Simulation summary

With r2SCAN+rVV10, we obtain for TaRhO4 (P2/c, no. 13) a computed energy band gap of 0.98 eV.

With HISS, we obtain for the (10-10) surface of Ca3MnGa3Ge2 (P-62m) (6.0 Å film) a computed energy band gap of 0.00 eV.

With DFT-LDA, we obtain for Al3Zn2AuY3 (P-62m, no. 189) a computed energy band gap of 0.00 eV.

Calculations on the (001) facet of Nb2HfGe (Cmcm, no. 63) (4.1 Å film) with hybrid DFT (HSE06) yield a computed energy band gap of 0.00 eV.